Simulation summary

hexagonal WC (space group P6̄m2, no. 187); r²SCAN; width of the hyperbolic range of photon energy: 0.00 eV; chroma C*: 4; lightness L*: 72; redness a*: 0.00; yellowness b*: -4; least plasma energy over polarisations: 3.09 eV
cubic In₄SbTe₃ (space group Pm3̄m, no. 221); r²SCAN; width of the hyperbolic range of photon energy: 0.00 eV; chroma C*: 9; lightness L*: 76; redness a*: 3; yellowness b*: -9; least plasma energy over polarisations: 6.12 eV